First-principles data

## wurtzite GaN with Zr on 6.25% of the cation sites and compensating vacancies on 2.08% of the cation sites, stress-free, one quasi-random Ga44Zr3N48 cell, uniform polarization reversal through the layered hexagonal structure
r2SCAN+rVV10 results
remark: this method missed its lab check; real films switch at far lower fields
intrinsic coercive field from the maximum slope of the switching path, forward: 31.6 MV/cm
intrinsic switching field from the maximum slope of the energy path, backward: 31.7 MV/cm

## wurtzite Al0.75Sc0.25N with Zn on 18.8% of the cation sites and compensating vacancies on 6.25% of the N sites, stress-free, one quasi-random Al27Sc12Zn9N45 cell, uniform polarization reversal through the layered hexagonal structure
r2SCAN meta-GGA results
remark: the same calculation in r2SCAN+rVV10 missed its lab check; real films switch at far lower fields
intrinsic coercive field from the maximum slope of the switching path, forward: 14.6 MV/cm
intrinsic switching field from the maximum slope of the energy path, backward: 15.9 MV/cm

## polar orthorhombic Hf<sub>0.5</sub>Zr<sub>0.5</sub>O<sub>2</sub> (space group 29) with cation-site Ga at 6.25% and compensating O vacancies on 1.56% of the O sublattice, -3% biaxially strained (001) film, disorder represented by a single Hf<sub>15</sub>Zr<sub>15</sub>Ga<sub>2</sub>O<sub>63</sub> SQS, concerted polarization flip along the tetragonal pathway
r2SCAN meta-GGA results
remark: the same calculation in r2SCAN+rVV10 missed its lab check; real films switch at far lower fields
intrinsic coercive field from the maximum slope of the switching path, forward: 10.8 MV/cm
intrinsic switching field from the maximum slope of the energy path, backward: 9.2 MV/cm

## wurtzite Al0.67Sc0.33N with Ge on 12.5% of the cation sites and compensating vacancies on 4.17% of the cation sites, stress-free, one quasi-random Al24Sc16Ge6N48 cell, uniform polarization reversal through the layered hexagonal structure
r2SCAN+rVV10 results
remark: this method missed its lab check; real films switch at far lower fields
intrinsic coercive field from the maximum slope of the switching path, forward: 15.2 MV/cm
intrinsic switching field from the maximum slope of the energy path, backward: 15.4 MV/cm

## Si-doped, O-deficient polar orthorhombic Pca2_1 HfO<sub>2</sub> with Si on 6.25% of cation sites and uncompensated vacancies on 3.12% of O sites, zero pressure, single Hf<sub>30</sub>Si<sub>2</sub>O<sub>62</sub> SQS realization, uniform (no nucleation or domain walls) switching through the tetragonal phase
DFT (PBEsol) results
remark: the same calculation in r2SCAN+rVV10 missed its lab check; the tetragonal structure is distorted; real films switch at far lower fields
intrinsic coercive field from the maximum slope of the switching path, forward: 17.0 MV/cm
intrinsic switching field from the maximum slope of the energy path, backward: 11.6 MV/cm

## polar orthorhombic Hf<sub>0.5</sub>Zr<sub>0.5</sub>O<sub>2</sub> (space group 29) with cation-site La at 6.25% and compensating O vacancies on 1.56% of the O sublattice, -3% biaxially strained (001) film, disorder represented by a single Hf<sub>15</sub>Zr<sub>15</sub>La<sub>2</sub>O<sub>63</sub> SQS, concerted polarization flip along the tetragonal pathway
DFT (PBEsol) results
remark: the same calculation in r2SCAN+rVV10 missed its lab check; the tetragonal structure is distorted; real films switch at far lower fields
intrinsic coercive field from the maximum slope of the switching path, forward: 19.2 MV/cm
intrinsic switching field from the maximum slope of the energy path, backward: 13.3 MV/cm

## polar orthorhombic (space group No. 29) ZrO<sub>2</sub> co-substituted with Gd (6.25% of cation sites) and Sc (6.25% of cation sites) plus compensating O-site vacancies (3.12% of O sites), mechanically free, single SQS configuration Zr<sub>28</sub>Gd<sub>2</sub>Sc<sub>2</sub>O<sub>62</sub>, uniform polarization flip, spacer layers turn polar and polar layers turn into spacers
r2SCAN+rVV10 results
remark: this method missed its lab check; a more distorted form of the stress-free polar phase is lower; real films switch at far lower fields
intrinsic coercive field from the maximum slope of the switching path, forward: 5.2 MV/cm
intrinsic switching field from the maximum slope of the energy path, backward: 3.1 MV/cm

## polar orthorhombic (Pca21) HfO2 with Mn on 3.12% of the cation sites and compensating vacancies on 1.56% of the O sites, stress-free, one quasi-random Hf31MnO63 cell, uniform polarization reversal with the polar and spacer layers swapping roles
r2SCAN meta-GGA results
remark: the same calculation in r2SCAN+rVV10 missed its lab check; another path to the same state is lower; real films switch at far lower fields
intrinsic coercive field from the maximum slope of the switching path, forward: 18.1 MV/cm
intrinsic switching field from the maximum slope of the energy path, backward: 14.6 MV/cm

## polar orthorhombic ZrO<sub>2</sub> (space group 29) with cation-site Ca at 3.12% and compensating O vacancies on 1.56% of the O sublattice, -3% biaxially strained (001) film, disorder represented by a single Zr<sub>31</sub>CaO<sub>63</sub> SQS, concerted polarization flip along the tetragonal pathway
DFT (PBEsol) results
remark: the same calculation in r2SCAN+rVV10 missed its lab check; real films switch at far lower fields
intrinsic coercive field from the maximum slope of the switching path, forward: 8.4 MV/cm
intrinsic switching field from the maximum slope of the energy path, backward: 7.9 MV/cm

## wurtzite AlN with Mg on 4.17% of the cation sites and O on 4.17% of the anion sites, unstressed, one Al<sub>46</sub>Mg<sub>2</sub>N<sub>46</sub>O<sub>2</sub> SQS, uniform polarity inversion across the flat-layer hexagonal state
r2SCAN+rVV10 results
remark: this method missed its lab check; real films switch at far lower fields
intrinsic coercive field from the maximum slope of the switching path, forward: 29.0 MV/cm
intrinsic switching field from the maximum slope of the energy path, backward: 29.0 MV/cm

## Ti-substituted Pca2₁ ZrO<sub>2</sub>, 6.25% of cation sites, uniform cation-plane-crossing switching path through Pbcm (oxygen crosses), (001) film, ε<sub>biax</sub> = -3%, one quasirandom Zr<sub>30</sub>Ti<sub>2</sub>O<sub>64</sub> cell
DFT (PBEsol) results
remark: the same calculation in r2SCAN+rVV10 missed its lab check; real films switch at far lower fields
intrinsic coercive field from the maximum slope of the switching path, forward: 13.6 MV/cm
intrinsic switching field from the maximum slope of the energy path, backward: 13.5 MV/cm

## wz-Al<sub>0.75</sub>Sc<sub>0.25</sub>N with a cation-site Ga concentration of 8.33%, uniform switching path through layered-hexagonal, (0001) film, ε<sub>biax</sub> = +3%, one quasirandom Al<sub>32</sub>Sc<sub>12</sub>Ga<sub>4</sub>N<sub>48</sub> cell
DFT-LDA results
remark: the same calculation in r2SCAN+rVV10 missed its lab check; real films switch at far lower fields
intrinsic coercive field from the maximum slope of the switching path, forward: 11.7 MV/cm
intrinsic switching field from the maximum slope of the energy path, backward: 11.2 MV/cm

## Ge-substituted Pca2₁ Hf<sub>0.5</sub>Zr<sub>0.5</sub>O<sub>2</sub>, 6.25% of cation sites, uniform cation-plane-crossing switching path through Pbcm (oxygen crosses), (111) film, ε<sub>biax</sub> = -1%, one quasirandom Hf<sub>15</sub>Zr<sub>15</sub>Ge<sub>2</sub>O<sub>64</sub> cell
r2SCAN+rVV10 results
remark: this method missed its lab check; real films switch at far lower fields
intrinsic coercive field from the maximum slope of the switching path, forward: 17.5 MV/cm
intrinsic switching field from the maximum slope of the energy path, backward: 17.9 MV/cm

## wurtzite AlN with Mg on 4.17% of the cation sites and Si on 4.17% of the cation sites, stress-free, one quasi-random Al44Mg2Si2N48 cell, uniform polarization reversal through the layered hexagonal structure
DFT (PBEsol) results
remark: the same calculation in r2SCAN+rVV10 missed its lab check; real films switch at far lower fields
intrinsic coercive field from the maximum slope of the switching path, forward: 28.4 MV/cm
intrinsic switching field from the maximum slope of the energy path, backward: 28.4 MV/cm

## polar orthorhombic (Pca21) Hf0.5Zr0.5O2 with La on 3.12% of the cation sites, Sc on 3.12% of the cation sites and compensating vacancies on 1.56% of the O sites, stress-free, one quasi-random Hf15Zr15LaScO63 cell, uniform polarization reversal with the polar and spacer layers swapping roles
r2SCAN meta-GGA results
remark: the same calculation in r2SCAN+rVV10 missed its lab check; another path to the same state is lower; real films switch at far lower fields
intrinsic coercive field from the maximum slope of the switching path, forward: 13.3 MV/cm
intrinsic switching field from the maximum slope of the energy path, backward: 11.5 MV/cm

## polar orthorhombic (space group No. 29) Hf<sub>0.5</sub>Zr<sub>0.5</sub>O<sub>2</sub> co-substituted with Gd (6.25% of cation sites) and Ti (3.12% of cation sites) plus compensating O-site vacancies (1.56% of O sites), mechanically free, single SQS configuration Zr<sub>15</sub>Hf<sub>14</sub>Gd<sub>2</sub>TiO<sub>63</sub>, uniform polarization flip, spacer layers turn polar and polar layers turn into spacers
DFT (PBEsol) results
remark: the same calculation in r2SCAN+rVV10 missed its lab check; real films switch at far lower fields
intrinsic coercive field from the maximum slope of the switching path, forward: 8.6 MV/cm
intrinsic switching field from the maximum slope of the energy path, backward: 7.1 MV/cm